r2SCAN gives tetragonal CaCu9Sn2 (P4/mbm, no. 127) a mean Bader atomic volume of calcium of 13.1 Å³, a mean Bader atomic volume of copper of 13.5 Å³ and a mean Bader atomic volume of tin of 20.5 Å³.
r2SCAN gives cubic Rh (Fm-3m, no. 225) a mean Bader atomic volume of rhodium of 13.7 Å³.